Calculated properties

| crystal | symmetry | functional | frequency of the highest optical mode at q = 0 neglecting LO–TO splitting [1/cm] |
|---|---|---|---|
| Ti6TlSb | Pm-3 | DFT-r2SCAN | 313 |
| V3GaN | Cmcm | DFT-r2SCAN | 640 |